w-Zn0.67Mg0.33O with 4.17% Se on the anion sublattice, stress-free, one quasi-random Zn32Mg16O46Se2 cell, uniform polarization reversal through the layered hexagonal structure; r²SCAN+rVV10 (remark: this method missed its lab check; real films switch at far lower fields); ideal coercive field from the steepest point of the switching energy profile, forward: 12.2 MV/cm; Ec,int from the path's maximum slope, backward direction: 11.2 MV/cm
surface reaction cyclo[CH(CH2CH3)CH2CH2CH2CH2](ads) → cyclo[C(CH2CH3)CH2CH2CH2CH2](ads) + H(ads) on CoSi2(110) with mixed Co/Si termination; r²SCAN+rVV10//rev-vdW-DF2 (remark: the same calculation in rev-vdW-DF2 missed its lab check); forward activation barrier from the adsorbed reactant: 1.26 eV; TS energy vs. gas-phase reactant: 0.48 eV
the reaction CHNH2* → CNH2* + H* on Al-terminated NiAl(100); harmonic transition-state theory on RPBE//rev-vdW-DF2; log10(kf/s⁻¹) at 200 °C: 1.7; log10(kf/s⁻¹) at 300 °C: 3.9; log10(kf/s⁻¹) at 400 °C: 5.4; common logarithm of the rate constant of the back reaction in s⁻¹ per site, at 300 °C and unit coverages: 8.5
(101)-oriented α-cristobalite SiO2 with surface concentrations of 2.4 × 10¹⁴ OSi(CH3)3/cm² and 2.4 × 10¹⁴ OH/cm², C atom (in a molecule with no bond to the surface; bonded to 3 H and C) of intact adsorbed BuPO3H2, coverage 0.61 per nm²; PBEsol ΔSCF on r²SCAN+rVV10 geometries (remark: not checked against measurements; one of several forms of this termination); core-level C 1s binding-energy shift (relative to C bonded to 3 H and C in gaseous BuPO3H2): -0.60 eV